LiFeGa₄O₈ (P2/m) by r²SCAN+U → energy of formation -2.08 eV per atom
RuVO₅ (P1̄) by r²SCAN+rVV10 → energy of formation -1.77 eV per atom
LaHfSbO₆ (C2/c) by r²SCAN+rVV10 → energy of formation -2.97 eV per atom
ScCo₂Pt (Pm) by r²SCAN → energy of formation -0.56 eV per atom
PbAu2O5 (Imma) by r²SCAN+rVV10 → energy of formation -0.37 eV per atom
W2RuC (P-6m2) by r²SCAN → energy of formation -0.01 eV per atom
Ba2Ti2Te5 (P212121) by r²SCAN → energy of formation -1.37 eV per atom
GaHfBO₅ (P1̄) by r²SCAN → energy of formation -2.81 eV per atom
Ba2CuTaO6 (Fm-3m) by r²SCAN+U → energy of formation -2.66 eV per atom
BaGe₂O₄ (Pna2₁) by r²SCAN → energy of formation -2.11 eV per atom
La₂Mg₃Ge₃ (R3̄m) by r²SCAN → energy of formation -0.61 eV per atom
VCoRuSi (F-43m) by r²SCAN → energy of formation -0.54 eV per atom